Simulation summary

[MS1] ordered Si0.5Sn0.5 [Amm2]: theoretical electronic band gap = 0.0 eV
[DD-RSH-CAM] Cl4Ir4OS3 [P3m1]: theoretical electronic band gap = 2.8 eV
[HSE06] Hf5Zr3O4 [Cm]: theoretical electronic band gap = 0.0 eV
[r²SCAN+rVV10] eta-AuSn4 [Ccce], -1.5% strain applied along the [100] axis: theoretical electronic band gap = 0.0 eV